| Crystal | Symmetry | System | Method | Frequency ω at which the normalized cumulative κL reaches 50% [1/cm] | Frequency ω at which the normalized cumulative κL reaches 90% [1/cm] |
|---|---|---|---|---|---|
| chalcopyrite copper aluminium ditelluride | - | at 300 K | r2SCAN+rVV10 | 33 | 80 |
| Gd2GeCl2 | P-3m1 | at 600 K | r2SCAN+rVV10 | 54 | 108 |
| orthorhombic La₂STe₂ | Cmc2₁ | at 600 K | r2SCAN+rVV10 | 36 | 93 |
| CoIn2SnO6 | R3 | at 600 K | r2SCAN+U | 60 | 161 |
| BaCO3 | Pmmn | at 300 K | r2SCAN | 56 | 197 |
| Sr6ScGa(BO3)6 | R-3 | at 300 K | r2SCAN | 59 | 156 |
| hexagonal S₂Se₂VW | P-6m2 | at 600 K | r2SCAN+rVV10 | 91 | 138 |
| tetragonal Ni₂O₄Zn | I4₁/a | at 600 K | r2SCAN+U | 81 | 224 |
| trigonal As₂HgO₆ | P-31m | at 600 K | r2SCAN | 134 | 417 |
| YOF | Pnma | at 300 K | r2SCAN | 89 | 242 |
| orthorhombic AlCa₂MnSe₅ | Cmc2₁ | at 300 K | r2SCAN | 46 | 131 |
| scheelite-type yttrium orthoarsenate | - | at 300 K | r2SCAN | 99 | 216 |